Computed values

formula  case  functional  remark  ΔE$_{B}$(In 3d) with respect to the pristine-film In average [eV]
InGaZnO$_{4}$ (amorphous, low density, 5.53 g/cm³)  In atom (with a share of the trapped electrons; neighbours O at 2.11 and 2.26 Å; nearest metal Ga at 2.91 Å; 2.31 Å from the defect) at an O vacancy holding one H (charge -1; as H on metal; the missing O was bonded to 1 In, 1 Ga and 2 Zn; nearest metals Zn at 1.9 Å, Ga at 1.9 Å, In at 2.3 Å, Zn at 2.4 Å and Ga at 3.5 Å)  LAK ΔSCF on r2SCAN geometries  not checked against measurements; a learned potential made the glass; it may ionize in a larger cell; metals trap two of the electrons, and in HSE06 such forms are almost never as stable as charge +1; without the cell's charged background, about 0.2 eV higher per unit of positive charge  -0.48